r²SCAN with a full core hole predicts that an O atom (neighbours Ga at 1.91 Å (which has 5 O), Ga at 1.93 Å (5 O), Ga at 1.94 Å (5 O)) in amorphous Ga2O3 (defect-free, quenched sample 5, 1 eV broadening, energy scale calibrated to ZnO's measured peak) (remark: such values missed their lab check; a learned potential made the glass) has a peak energy of the O K-edge absorption (5th of 5 peaks) of 547.1 eV.